First-principles data

## GaAlAsSb(11-20) in P3m1, no. 156, film thickness 4.2 Å
PET-OMat-S (machine-learned potential) results
E_surf: 0.4 J m⁻²

## CrMoCN(11-20) in P3m1, no. 156, film thickness 7.0 Å
vdW-DF-cx results
remark: doubtful: it includes the strain energy of another functional's geometry
E_surf: 3.1 J m⁻²

## Hf2N2Se(10-11) in P-3m1, no. 164, film thickness 5.6 Å
r2SCAN meta-GGA results
E_surf: 2.1 J m⁻²

## M'-YTaO4(0 1 0) in P2/c, no. 13, film thickness 11.1 Å
DFT (PBE) results
E_surf: 0.6 J m⁻²

## HfPtS2Se2 in Imm2, (110) surface, 10.6 Å film
RPBE results
remark: doubtful: it includes the strain energy of another functional's geometry
E_surf: 0.4 J m⁻²

## TiSiO4(1 1 0) in Imm2, no. 44, film thickness 4.9 Å
DFT (PBEsol) results
E_surf: 1.3 J m⁻²

## InGa2Al2As5(0 1 0) in Cm, no. 8, film thickness 4.1 Å
PET-MAD-S 1.6+D3(BJ) (machine-learned potential) results
E_surf: 0.7 J m⁻²

## Mg3SSe2 in P-3m1, (10-10) surface, 9.8 Å film
DFT-LDA results
remark: doubtful: it includes the strain energy of another functional's geometry
E_surf: 1.2 J m⁻²